* added Ca atom in a-Si:H (H content 10 at.%), charge state +2, E<sub>F</sub> at midgap, averaged over the lowest-energy site of each cell: PBEsol on r2SCAN geometries (remark: not checked against measurements; a learned potential made the glass; the glass settled further in some cells) solution energy with respect to elemental bulk Ca -1.29 eV, solution energy relative to a free calcium atom -3.40 eV
* MoP (P-6m2), Pt on Mo's site, rich limits set by the pure elements or spontaneous vacancies, ignoring other compounds: optB86b-vdW on r2SCAN geometries (remark: not checked against measurements) defect formation energy of dissolved Pt, Mo-rich chemical potentials, bulk Pt reference 2.10 eV, defect formation energy of dissolved Pt, P-rich chemical potentials, bulk Pt reference 0.72 eV
* MoN (Pnma), Ca on Mo's site, rich limits set by the pure elements or spontaneous vacancies, ignoring other compounds: r2SCAN (remark: not checked against measurements; the perfect host can distort, which makes this less sure) defect formation energy of dissolved Ca, Mo-rich chemical potentials, bulk Ca reference -0.07 eV, defect formation energy of dissolved Ca, N-rich chemical potentials, bulk Ca reference -1.10 eV
* tantalum aluminum carbide Ta<sub>2</sub>AlC (P6<sub>3</sub>/mmc), Sc substitutional on Ta: RPBE on r2SCAN geometries (remark: not checked against measurements) defect formation energy of dissolved Sc, chemical potentials fixed by bulk Sc and bulk Ta -0.40 eV
* tantalum nitride Ta<sub>4</sub>N<sub>5</sub> (I4/m), Ru interstitial: optB86b-vdW on r2SCAN geometries (remark: not checked against measurements) Ru defect formation energy (reference: elemental bulk Ru) 3.42 eV
* non-crystalline TiSi<sub>2</sub>O<sub>6</sub>, one CO2 molecule, lowest-energy interstitial site of one cell, centre 2.98 Å from the nearest pristine host atom, shortest contact with the host O···Ti 2.88 Å: rev-vdW-DF2 on r2SCAN+rVV10 geometries (remark: not checked against measurements; a learned potential made the glass; for the intact gas, which may also react with the glass) incorporation energy E<sub>inc</sub> (free-gas reference, negative means bound) -0.42 eV
* ruthenium monosilicide (RuSi) (Pm-3m), Cr substitutional on Ru: optB86b-vdW on r2SCAN geometries (remark: not checked against measurements; may not be converged with the cell's size) defect formation energy of dissolved Cr, chemical potentials fixed by bulk Cr and bulk Ru 0.77 eV
* iridium oxide (IrO<sub>2</sub>) (P4<sub>2</sub>/mnm), bound P–vacancy pair, with the vacancy on the Ir site,, P coordination: 6 O, incl. E<sub>f</sub>(V_Ir) vs. elemental Ir, P source: PH<sub>3</sub>, H<sub>2</sub> released: r2SCAN+rVV10 on rescaled r2SCAN geometries (remark: not checked against measurements) E<sub>sol</sub> (no ZPE) -2.22 eV, heat of solution with the ZPE correction calculated in r2SCAN -2.39 eV